trigonal ZrTiNbN3 (zirconium titanium niobium nitride) (No. 149) by r2SCAN meta-GGA -> ΔE_f -1.41 eV/atom
pyrite-type GeN2 (No. 205), at 10 GPa by DFT (PBEsol) (remark: without LO-TO splitting) -> highest phonon wavenumber at q = 0 (without LO–TO splitting) 1030 1/cm
Al2Cu2S2TeSe (Cm), on the lattice of Sc2Cu2S2TeSe by r2SCAN meta-GGA -> lowest q = 0 optical phonon frequency ν_opt (minus sign if imaginary) -26.30 1/cm
Sn2PbSi (P3m1), at 1.5 GPa by HSE06 hybrid DFT -> V/N 31.4 Å³/atom